Simulation summary

| Compound | Symmetry | Case | Functional | Result |
|---|---|---|---|---|
| K2SO3 | P-3m1 | - | r²SCAN+rVV10 | net spin moment 0.00 μB per atom |
| BaPbCl2F2 | P4mm | (111) surface | r²SCAN+rVV10 | surface energy γ 0.50 J m-2 |
| Bi2Fe4O9 | Pbam | gap: own, wavelength: 413, thickness: 200 | r²SCAN+U with independent particles and r²SCAN+U's gap, where absorption reaches 1 per μm | photon energy at which the absorption coefficient reaches 1 μm⁻¹ 2.74 eV |
| (001) Sr2Mg16In surface | Cm | - | DFT-r2SCAN | surface energy γ 0.70 J m-2 |
| TiCuIn | Cmcm | - | DFT-r2SCAN | theoretical density 7.65 g cm⁻³; energy relative to competing phases 43 meV per atom; energy of cohesion 3.83 eV/atom; DOS at the Fermi level 0.47 per eV per atom |
| Hg3TeS2 | C2 | - | r²SCAN+rVV10 | computed Eg 1.00 eV |
| Ni3RhSi4 | Pm | (11-1) surface, no spin | DFT-r2SCAN | surface energy γ 1.83 J m-2 |
| CuZn2GaTe4 | I-42m | temperature: 300, mass of: Cu, mass: 107.9 | Boltzmann equation in r²SCAN, with Cu's mass set to 107.9 | Tr(κph)/3 at T = 300 K from the phonon Boltzmann equation at the r2SCAN level, with one atomic species assigned a different mass 8.83 W/(m K); lattice thermal conductivity along the most conductive direction at 300 K (BTE, r2SCAN, atomic mass of one element changed) 8.97 W/(m K); κ_lat along the lowest-conductivity axis (T = 300 K, BTE, r²SCAN, mass of one atomic species changed) 8.76 W/(m K); ratio of maximum to minimum directional lattice thermal conductivity at 300 K from the Boltzmann transport equation with r2SCAN and an altered atomic mass for one element 1.02; isotopically pure average lattice thermal conductivity at 300 K (r2SCAN, BTE, one element's mass changed) 9.00 W/(m K); average phonon linewidth-to-frequency ratio at 300 K from the r2SCAN Boltzmann transport equation with the mass of one element modified 1.15 % |
| AgIn(SeO4)2 | C2/m | - | DFT-r2SCAN | E_form -0.88 eV/atom |
| Ti3NbN4 | Pm-3m | - | DFT-r2SCAN | theoretical density 6.17 g cm⁻³; energy relative to competing phases 61 meV per atom; energy of cohesion 6.69 eV/atom; DOS at the Fermi level 0.43 per eV per atom |
| CdZn2Se3 | Cc | - | AMSET without the carriers' screening of phonons (r²SCAN's bands fitted to HSE06's, with spin-orbit coupling) | μe (AMSET, 900 K) 92 cm²/Vs; n-type PF_max at 900 K calculated with AMSET 4.9 μW/(cm K²); Seebeck coefficient calculated with AMSET at 900 K and an electron concentration of 10¹⁹ cm⁻³ -194 μV K⁻¹; maximum n-type thermoelectric figure of merit at 900 K for an assumed κL 0.34; electron drift mobility along the second-best axis at T = 900 K from AMSET 91 cm²/Vs; inverse electron lifetime due to polar phonons in the impurity-free crystal at 900 K 119.3 per ps |
| LaAsTe | Pnma | - | r²SCAN+rVV10 | theoretical density 6.62 g cm⁻³; energy relative to competing phases -57 meV per atom; energy of cohesion 4.77 eV/atom |
| Hf4AlC2 | Cmcm | - | DFT-r2SCAN | computed Eg 0.00 eV |
| NbSe5 | C2/m | (010) surface | r²SCAN+rVV10 | surface energy γ 0.18 J m-2 |
| ZrFe6Ga6 | Immm | - | DFT-PBEsol | mean spin polarisation of the phonon-limited current 25 %; maximum spin polarization of the phonon-limited current over all directions 52 %; magnitude of the mean phonon-limited current spin polarization 25 %; ρel-ph (T = 300 K, lowest-resistivity direction) 20.83 μΩ·cm |
| Sr3Si2As4 | C2/c | - | DFT-HSE06 | computed Eg 1.54 eV |